DyCo(CN)6·4H2O [#63] | r²SCAN+rVV10 and r²SCAN | wavenumber of the most intense infrared band: 3493 cm⁻¹ | integrated IR intensity (strongest peak): 3388 km/mol | summed IR intensity ΣI_IR: 13128 km/mol | wavenumber of the highest-lying longitudinal polar phonon: 3751 cm⁻¹